Computed values

GaPt₃Ca₂Si₄ (space group P4̄m2) was studied in r2SCAN meta-GGA, where its Ca-3d N(E_F) per eV per Ca atom equals 0.28, its Pt-5d N(E_F) per eV per Pt atom equals 0.23, its Ga-4s N(E_F) per eV per Ga atom equals 0.065, its Ga-4p N(E_F) per eV per Ga atom equals 0.17 and its Si-3p N(E_F) per eV per Si atom equals 0.36.
FeMoV₂ (space group P4/mmm) was studied in r2SCAN meta-GGA, where its V-3d N(E_F) per eV per V atom equals 0.69, its Mo-4d N(E_F) per eV per Mo atom equals 0.28 and its Fe-3d N(E_F) per eV per Fe atom equals 0.35.
TlTi₂C MAX phase was studied in r2SCAN meta-GGA, where its Ti-3d N(E_F) per eV per Ti atom equals 0.47, its Tl-6s N(E_F) per eV per Tl atom equals 0.030, its Tl-6p N(E_F) per eV per Tl atom equals 0.099 and its C-2p N(E_F) per eV per C atom equals 0.020.
Within r2SCAN meta-GGA, Ba2Pt2In (space group C2/c) is found to have a Ba-5d N(E_F) per eV per Ba atom of 0.28, a Pt-5d N(E_F) per eV per Pt atom of 0.14, an In-5s N(E_F) per eV per In atom of 0.023 and an In-5p N(E_F) per eV per In atom of 0.46.
AuRa₄ (space group Pm3̄m) was studied in r2SCAN meta-GGA, where its Ra-6d N(E_F) per eV per Ra atom equals 0.46 and its Au-5d N(E_F) per eV per Au atom equals 0.016.
Within r2SCAN+U, PdCrO2 (space group R-3m) is found to have a Pd-4d N(E_F) per eV per Pd atom of 0.33, a Cr-3d N(E_F) per eV per Cr atom of 0.022 and an O-2p N(E_F) per eV per O atom of 0.033.
IrRh₂La₃ (space group C2/m) was studied in r2SCAN meta-GGA, where its La-5d N(E_F) per eV per La atom equals 0.39, its La-4f N(E_F) per eV per La atom equals 0.032, its Rh-4d N(E_F) per eV per Rh atom equals 0.077 and its Ir-5d N(E_F) per eV per Ir atom equals 0.077.
Within r2SCAN meta-GGA, AuCuTa₂ (space group P4mm) is found to have a Ta-5d N(E_F) per eV per Ta atom of 0.93, a Cu-3d N(E_F) per eV per Cu atom of 0.13 and an Au-5d N(E_F) per eV per Au atom of 0.12.